Q: What does r2SCAN with HSE06 band edges give for a Co-for-Mg substitution (Co_Mg) in high-temperature clinoenstatite (magnesium metasilicate) (4e (0, 0.1, 0.25), under optimal growth conditions for forming this defect) (remark: further charges may be stable)?
A: The formation energy with Fermi level at valence band top (charge +2) is -1.54 eV, the formation energy with Fermi level at valence band top (charge +1) is -1.48 eV, the formation energy with Fermi level at valence band top (charge 0) is 0.48 eV and the formation energy with Fermi level at valence band top (charge -1) is 6.15 eV.